Calculated properties

Compound & Symmetry & Case & Theory & Remark & Result \\
\hline
cubic Mg2FeH6 & Fm-3m, #225 & v(Mg)^{0} center, 36-atom supercell & r²SCAN & - & net spin moment of the cell 2 μB; largest spin moment on one atom 0.574 μB \\
KPrS2 & R-3m & Bi substituting for Pr, 1 in 7 & HSE06 & - & net spin moment of the cell 12 μB; largest spin moment on one atom 1.905 μB \\
Li2O & Fm-3m & H substituting for O, 1 in 16 & r²SCAN & - & net spin moment of the cell 1 μB; largest spin moment on one atom 0.027 μB \\
orthorhombic MgSiN2 & Pna21 & As substituting for Si, 1 in 8 & r²SCAN & - & net spin moment of the cell 1 μB; largest spin moment on one atom 0.290 μB \\
monoclinic Zn3Mo2O9 & P21/m, #11 & In(Mo) center (site 2 of 2), 1 out of 4 & LDA & - & net spin moment of the cell 2.917 μB; largest spin moment on one atom 0.434 μB \\
cubic Rb2MgCdF6 & Fm-3m, #225 & v(Rb)^{0} center, 30-atom supercell & HSE06 & - & net spin moment of the cell 1 μB \\
chalcopyrite ZnSnAs2 & I-42d, #122 & Ta(Zn) center, doped with 10% tantalum & LDA & - & net spin moment of the cell 1.038 μB; largest spin moment on one atom 0.391 μB \\
monoclinic Ga2Al4N3P3 & Cm, #8 & v(Al)^{0} center (site 4 of 4), 48-atom supercell & HSE06 & doubtful & net spin moment of the cell 0.000 μB; largest spin moment on one atom 0.000 μB \\
Tl2HgGeBr6 & R3 & Pb substituting for Tl (site 1 of 2), 1 in 6 & HSE06 & doubtful & net spin moment of the cell 0.500 μB; largest spin moment on one atom 0.186 μB \\
rhombohedral RbWCl6 & R-3m, #166 & Mn(W) center, 1 out of 4 & HISS & - & net spin moment of the cell 5 μB; largest spin moment on one atom 3.391 μB \\
tetragonal WO3 & P4/nmm, #129 & Hf(W) center, doped with 25% hafnium & WC & doubtful: the run may have ended in a false, metastable or unconverged electronic or spin state & net spin moment of the cell 0.001 μB; largest spin moment on one atom 0.000 μB \\
O1-NiO2 & - & Na(Ni) center, 1 out of 9 & r2SCAN+D3(BJ) & - & net spin moment of the cell 3 μB; largest spin moment on one atom 0.426 μB \\
monoclinic SbGaS2Te & Cc, #9 & I(Te) center, 1 out of 6 & HSE12 & - & net spin moment of the cell 1 μB; largest spin moment on one atom 0.477 μB \\
tetragonal Ti2Fe2Rh2GaAl & P-4m2, #115 & v(Ti)^{0} center (site 2 of 2), 32-atom supercell & r²SCAN & doubtful: the moment doesn't fit the electron count, so bands are partly filled on this k-mesh & net spin moment of the cell 4.222 μB; largest spin moment on one atom 2.202 μB \\
CaPd3S4 & Pm-3n & N substituting for S, 1 in 16 & CAM-B3LYP & - & net spin moment of the cell 1 μB; largest spin moment on one atom 0.777 μB \\
trigonal InAl5AsSb5 & P3m1, #156 & Ge(Al) center (site 1 of 5), 1 out of 20 & HLE16 & doubtful: the moment doesn't fit the electron count, so bands are partly filled on this k-mesh & net spin moment of the cell 0.558 μB; largest spin moment on one atom 0.078 μB \\